surface reaction C2H6(ads) → C2H5(ads) + H(ads) on C49-TiSi2(021) with Si termination (lattice parameters a < c < b)
functional: harmonic transition-state theory on RPBE//rev-vdW-DF2
log10(k_f/s⁻¹) at 200 °C: -6.4
log10(k_f/s⁻¹) at 300 °C: -3.4
log10(k_f/s⁻¹) at 400 °C: -1.2
300 °C reverse rate constant per site at unit coverages, log10(k/s⁻¹): -2.5
reactive sticking coefficient at 300 °C (log10): -18.1